Calculated properties

Q: What does r2SCAN on HSE06 geometries give for a titanium substitutional on hafnium in o-HfO2 in Pca21 (q = +1, S = 1/2, approximately C1 symmetry) (remark: a lower, rearranged state exists; the electron may be partly the host's own)?
A: The total spin population on the Hf atoms is -0.02 electrons, the total spin population on the O atoms is 1.06 electrons and the total spin population on the Ti atoms is -0.03 electrons.